Formula & Symmetry & Case & Functional & Remark & Calculated band-gap energy [eV] & measured \\
\hline
BSe & R$\bar{3}$m & biaxially strained by +1.6% in the (0001) plane, cell otherwise fixed & DD-r2SCANH & doubtful: a control may not isolate what it is meant to, or may not be quite as described & 2.66 & - \\
rock-salt CaO & Fm$\bar{3}$m & biaxially strained by +0.8% in the (111) plane & r2SCAN meta-GGA & - & 4.17 & unstrained CaO (rocksalt, Fm-3m): band gap = 6.9 eV \\
Al$_3$As$_2$Sb & I$\bar{4}$m2 & biaxially strained by -3% in the (001) plane & DD-r2SCANH & - & 1.61 & - \\
BaCuSn & P6$_3$/mmc & - & LDA (VWN) & - & 0.00 & - \\
HfTaNbC3 & Imm2 & -1.5% uniaxial strain along [100] & HSE06 hybrid DFT & - & 0.00 & - \\
ordered Mg$_{0.5}$Zn$_{0.5}$Se & P$\bar{4}$m2 & biaxially strained by +2.25% in the (001) plane, cell otherwise fixed & WC & - & 1.61 & - \\
I$_4$In$_2$Sr & C2/m & biaxially strained by -1.6% in the (010) plane & r2SCAN50 & - & 4.72 & - \\
B$_2$C$_8$HgN$_8$ & P$\bar{3}$m1 & - & HSE06+D3(BJ) & - & 6.49 & - \\
AlCa$_2$Zn$_3$ & Cm & - & DFT (PBEsol) & - & 0.00 & - \\
LiC2Se2 & C2/m & - & DD-PBE0 & - & 1.49 & - \\
Cd3ZnTe4 & Amm2 & -1.5% uniaxial strain along [100] & HSE06 hybrid DFT & - & 1.50 & - \\
Ga$_2$MgN$_4$Pb & I$\bar{4}$2m & lattice parameters set to MgGa$_2$SnN$_4$ values & HSE06 hybrid DFT & - & 1.82 & - \\